Computed values

According to r2SCAN meta-GGA, HfRh2Si2 in I4/mmm has an EFG tensor eigenvalue V_zz for Hf of -5.74 ×10²¹ V/m², a η_Q(Hf) of 0.00, an absolute value of the nuclear quadrupole coupling constant of hafnium of 468 MHz, a Hf NQR frequency ν_NQR (highest line) of 100 MHz, an EFG tensor eigenvalue V_zz for Rh of 2.36 ×10²¹ V/m² and a η_Q(Rh) of 0.00.

At the r2SCAN meta-GGA level, Pt5Y2Zn5 in Pmmm, #47 shows a hyperbolic window width of 0.00 eV and an interband ε_2 averaged over 800–2500 nm of 39.